Computed values

Calculations on an atomically thin sheet of GeSeTe (No. 25) (2 layers) with r2SCAN+D3(BJ) (remark: doubtful) yield a work function of 4.68 eV. Calculations on a sheet of NbSe2I2 (C2/m) (1 layer) with rev-vdW-DF2 yield a cleavage energy of 0.22 J/m2. Calculations on a neutral vanadium-on-Cu antisite in V6RhCu (No. 200) (32-atom cell, from the pure elements) with PBEsol yield a formation energy of -0.38 eV. Calculations on Sn3GeS4Se4 (P222) with PET-MAD-S 1.6+D3(BJ) (machine-learned potential) yield a formation energy of -0.35 eV/atom. Calculations on P substituting for Te (site 3 of 3) in ZrMoSeTe3 (P3m1) (1 in 12) with HSE06 yield a density of states within about 0.4 eV of the Fermi level of 0.228 states/eV per atom. Calculations on the Ra2LaOsO6(110) surface (No. 225) (6.1 Å film) with HSEsol (remark: not the ground state; doubtful: this k-mesh is coarse for a metal) yield an electron affinity of 2.27 eV. Calculations on the PtSbSe(001) surface (No. 198) (9.5 Å film) with rev-vdW-DF2 yield a calculated band gap of 0.00 eV. With HISS, we obtain for a thin film exposing the (110) face of calcium stannate (CaSnO3) (about 12 Å thick (on the ordered crystal's own axes), with Ba for the outermost Ca) (remark: doubtful: the cells may differ in a second way, such as a distortion that only some of them made, so their differences needn't come from the stated change) an electron affinity of 1.69 eV. With HSE12s, we obtain for Ca3Cu2O4Br2 (No. 139) a density of states within about 0.4 eV of the Fermi level of 0.113 states/eV per atom. Calculations on a neutral Cr-on-Zr antisite in CrTiZrN3 (I4mm) (30-atom cell, from the pure elements) with HSE06 (remark: doubtful: it includes the strain energy of another functional's geometry) yield a formation energy of 2.26 eV. With HSE12s, we obtain for a thin film exposing the (0001) face of CrAl3 (about 9 Å thick, with Zn for the outermost Al) a density of states within about 0.2 eV of the Fermi level of 0.350 states/eV per atom, a spin polarisation near the Fermi level of -13.81 % and a largest spin moment on one atom of 4.138 μB. With r²SCAN, we obtain for the neutral point defect Vac_Ga in In2GaP3 (No. 115) (24-atom cell) a mean outward shift of the defect site's first shell of neighbours of 0.020 Å and a largest shift of a host atom of 0.081 Å.